Calculated properties

Crystal & Symmetry & Case & Functional & Remark & Result \\
\hline
LaAgZnAl2 & I-4m2 & - & SOGGA & - & energy of formation -0.36 eV per atom \\
Cs2GeClBr5 & I4mm & - & GGA-PBEsol & - & energy of formation -1.33 eV per atom \\
SnV3CGe3 & P3m1 & on the lattice of SnSi3CGe3 & r²SCAN & - & mean distance to the nearest neighbour 2.239 Å; mean distance from the V site to its first shell of neighbours 2.340 Å \\
BaScGaTe4 & P-42m & - & r²SCAN & - & hole mass (harmonic mean over directions) 0.619 m_e \\
ZrTiZn2Cu2In2 & P-4m2 & - & SevenNet-0 (machine-learned potential) & doubtful: it relaxed to a cell whose proportions differ from the given one's by over 8% & volume 16.8 Å³ per atom \\
SnTiS2Se2 & P3m1 & - & LDA & doubtful: the gap is so narrow that the bands may be crossed or inverted & computed smallest direct gap 0.144 eV \\
Cd3HgS2Te2 & P3m1 & +1% uniaxial strain along [0001] & MACE-MPA-0 (machine-learned potential) & - & lowest optical phonon at the zone centre (negative if imaginary) 23.26 cm⁻¹ \\
stannite Cu2CdSiTe4 & I-42m & +1% biaxial strain in the (001) plane & GGA-PBEsol & without LO-TO splitting & top optical phonon 345 cm⁻¹ \\